DFT results

formula, symmetry, theory, remark, magnetic moment [μB/atom]
ruthenium rhodium boride RuRh2B2, #160, GGA-PBE, -, 0.00
cesium manganese tin telluride Cs2Mn4SnTe3, #38, r2SCAN+rVV10, -, 0.00
NaFe(CN2)2, #58, r²SCAN, -, 0.00
Ba2Pt2Zn intermetallic, #139, r²SCAN, -, 0.00
Ni2MnF6, Cmmm, GGA-PBE, -, 0.33
Li3BaCd6, P6/mmm, r²SCAN, -, 0.00
ordered Cs0.5K2.5As, #156, r2SCAN+rVV10, -, 0.00
SrEu(CO3)2, #160, r2SCAN+rVV10, the magnetic order is undecided, 0.70
yttrium molybdenum oxide Y2Mo2O5, #84, r2SCAN+U, -, 0.00
rhombohedral RbGeI3, R3m, r2SCAN+rVV10, -, 0.00
Gd3Pt4Se, P4/mmm, r²SCAN, -, 0.89
PbVO2F3, #9, GGA-PBE, -, 0.00